1. Nb3CON (Imm2): DFT (r2SCAN) mass per unit volume 7.575 g/cc, average nearest-neighbor distance 2.095 Å, a-axis length 5.871 Å, length of lattice vector b 9.234 Å, c 5.188 Å, mean bond length at the N site for 5-fold coordination 2.166 Å
2. Ta2V3Co (R-3m, rhombohedral): BEEF-vdW volume per atom 15 Å3/atom
3. NaIF6 (R-3): PET-MAD-S 1.6+D3(BJ) (machine-learned potential) (remark: without LO-TO splitting) top zone-centre optical mode 574 1/cm
4. Mg3HgS4 (P-43m): MS0 hole effective mass (harmonic mean over directions) 0.602 m₀
5. ordered Ga0.4Al0.6P (R3m, rhombohedral): TPSS calculated smallest valence-to-conduction band gap at the same k-point 2.144 eV
6. YScCSe (P-6m2, hexagonal): PET-OMAD-S (machine-learned potential) bulk modulus B 105 GPa
7. PtSn (Pnma, orthorhombic): DFT (r2SCAN) E_form -0.5 eV per atom [measured: PtSn (NiAs type, P63/mmc): formation enthalpy -117 kJ/mol (298 K)]
8. Mg3TaN3 (Cmcm, orthorhombic): HSE12s calculated smallest valence-to-conduction band gap at the same k-point 0.167 eV
9. Ti5TaAu2 (P-4m2, tetragonal): DFT (r2SCAN) E_form -0.4 eV per atom
10. MgAg2SnSe4 (I-42m, tetragonal): AM05 E_form -0.5 eV per atom
11. HfTa2NbC4 (Pmmm): hybrid DFT (HSE06) DOS within ~0.2 eV of E_F 0.262 states/eV per atom
12. Al2Se2S (Cm, monoclinic): HSE06+D3(BJ) volume per atom 21 Å3/atom
13. Sc2TiN3 (I4/mmm): PBEsol+DMFT long-time d-shell moment in the paramagnet (maximum over sites) 0.071 μ_B, instantaneous d-shell moment (maximum over sites) 1.376 μ_B, mass enhancement m*/m 1.112
14. In2GaN3 (I-4m2, tetragonal): hybrid DFT (HSE06) calculated smallest valence-to-conduction band gap at the same k-point 1.006 eV
15. AgNi2VS4 (P-42m, tetragonal): optB86b-vdW DOS within ~0.2 eV of E_F 0.794 states/eV per atom, spin polarisation in the vicinity of the Fermi level -52.49 %, largest atomic spin magnetic moment 0.536 μ_B
16. Ga2BAs3 (Imm2, orthorhombic), keeping the Ga2BP3 lattice: DFT (r2SCAN) average nearest-neighbor distance 2.126 Å, average distance from the As site to the atoms in its nearest-neighbour shell 2.149 Å